[r2SCAN+rVV10] TiCs2TeSe2 [Cmcm, No. 63]: atomic volume = 36.0 Å3/atom
[r2SCAN+U] U3MnRb2O12 [R-3m, No. 166]: atomic volume = 17.2 Å3/atom
[r2SCAN] PbYbF6 [C2/m]: atomic volume = 19.6 Å3/atom
[r2SCAN] Mg4Sr3Ba [P4/mmm, No. 123]: atomic volume = 38.1 Å3/atom
[r2SCAN] Al3IrMg3Ge2 [P-62m, No. 189]: atomic volume = 17.4 Å3/atom
[r2SCAN+U+rVV10] Pb2VCl6 [R-3]: atomic volume = 26.3 Å3/atom
[r2SCAN] MgNb2Co2 [P4/mbm]: atomic volume = 15.2 Å3/atom
[r2SCAN] MgPd9Bi2 [P4/mmm]: atomic volume = 16.5 Å3/atom